Task: estimate the PBEsol on r²SCAN geometries result for Ti on Nb's site in NbC (space group Fm-3m) (remark: not checked against measurements; the ideal crystal is unstable in this method).
Answer: solution energy (against bulk Ti and bulk Nb) -0.81 eV

Q: What does RPBE on r²SCAN geometries give for Ca on Si's site in WSi2 (space group I4/mmm) (remark: not checked against measurements; may not be converged with the cell's size)?
A: The solution energy (against bulk Ca and bulk Si) is 3.77 eV.

Q: What does PBEsol on rescaled r²SCAN geometries give for the V_Ta–I complex in NTa (space group P-6m2) (I coordination: 6 N + 8 Ta, incl. E_f of the Ta vacancy, μ_I from I2(g), μ_Ta from elemental Ta) (remark: not checked against measurements)?
A: The solution energy (without zero-point energy) is 8.15 eV and the solution energy (with zero-point energy from r2SCAN) is 8.18 eV.

Q: What does RPBE on r²SCAN geometries give for rhodium replacing aluminum (Rh_Al) in AlOs (space group Pm-3m) (remark: not checked against measurements)?
A: The solution energy (against bulk Rh and bulk Al) is 1.86 eV.

Task: estimate the PBEsol on r²SCAN geometries result for an extra W atom in amorphous SiOₓ with x = 1.5 (charge +2, Fermi level at mid-gap, mean over cells' lowest sites) (remark: not checked against measurements; the glass is a bond-switching model; the glass settled further in some cells).
Answer: solution energy (against bulk W) 6.89 eV and solution energy (against a free W atom) -2.25 eV

Q: What does PBEsol on r²SCAN geometries give for beryllium replacing aluminum (Be_Al) in AlRu (space group Pm-3m) (chemical potentials bounded by the elemental phases or spontaneous vacancy formation, competing compounds not considered) (remark: not checked against measurements)?
A: The solution energy (Ru-rich, Be from bulk Be) is 0.12 eV and the solution energy (Al-rich, Be from bulk Be) is 1.37 eV.

Q: What does PBEsol on r²SCAN geometries give for an extra nickel atom in CH2-bridged organosilicate glass (SiCOH) with a CH2 bridge fraction of 0.25 (in the 0 charge state, mean over the most stable site of each cell) (remark: not checked against measurements; the glass is a bond-switching model)?
A: The solution energy (against bulk Ni) is 2.86 eV and the solution energy (against a free Ni atom) is -2.60 eV.

Q: What does r2SCAN give for interstitial Y in amorphous Ta3N5 (charge state +3, EF at midgap, averaged over the lowest-energy site of each cell) (remark: not checked against measurements; a learned potential made the glass)?
A: The solution energy (against bulk Y) is -6.22 eV and the solution energy (against a free Y atom) is -10.33 eV.

Task: estimate the r2SCAN result for C trapped at a vacancy of Ni in NiSi2 (space group Fm-3m) (C next to 4 Si, including the vacancy's formation, C taken from diamond, removed Ni referred to the pure element) (remark: not checked against measurements).
Answer: solution energy (without zero-point energy) 4.39 eV

Q: What does RPBE on r²SCAN geometries give for manganese replacing gold (Mn_Au) in Al2Au (space group Fm-3m) (chemical potentials bounded by the elemental phases or spontaneous vacancy formation, competing compounds not considered) (remark: not checked against measurements)?
A: The solution energy (Au-rich, Mn from bulk Mn) is 1.71 eV and the solution energy (Al-rich, Mn from bulk Mn) is 0.46 eV.

Task: estimate the r2SCAN result for S trapped at a vacancy of Al in PtAl2 (space group Fm-3m) (S next to 4 Pt and 6 Al, including the vacancy's formation, S taken from H2S with release of H2, removed Al referred to the pure element) (remark: not checked against measurements).
Answer: solution energy (without zero-point energy) 1.76 eV and solution energy (with zero-point energy) 1.66 eV

Q: What does optB86b-vdW on r²SCAN geometries give for La on Nb's site in NbAl3 (space group I4/mmm) (rich limits set by the pure elements or spontaneous vacancies, ignoring other compounds) (remark: not checked against measurements)?
A: The solution energy (Nb-rich, La from bulk La) is 2.68 eV and the solution energy (Al-rich, La from bulk La) is 1.00 eV.

Q: What does r²SCAN on r²SCAN+rVV10 geometries give for one Ne atom in amorphous Zr2Al2O7 network (lowest-energy interstitial site of one cell, centre 2.55 Å from the nearest pristine host atom, shortest contact with the host Ne···O 2.61 Å) (remark: not checked against measurements; a learned potential made the glass)?
A: The solution energy (from the free gas, negative if bound) is 0.40 eV.

Q: What does PBEsol on r²SCAN geometries give for interstitial Mo in amorphous Na2Si2O5 (in the 0 charge state, mean over the most stable site of each cell) (remark: not checked against measurements; a learned potential made the glass; this method may prefer other sites)?
A: The solution energy (against bulk Mo) is 4.00 eV and the solution energy (against a free Mo atom) is -3.12 eV.

Q: What does RPBE on r²SCAN geometries give for Re on Si's site in TaSi2 (space group P6222) (rich limits set by the pure elements or spontaneous vacancies, ignoring other compounds) (remark: not checked against measurements)?
A: The solution energy (Ta-rich, Re from bulk Re) is 1.49 eV and the solution energy (Si-rich, Re from bulk Re) is 2.16 eV.

Q: What does DD-PBE0 on r²SCAN geometries give for interstitial Co in amorphous ZrO2 (charge state +2, EF at midgap, averaged over the lowest-energy site of each cell) (remark: not checked against measurements; a learned potential made the glass)?
A: The solution energy (against a free Co atom) is -4.89 eV.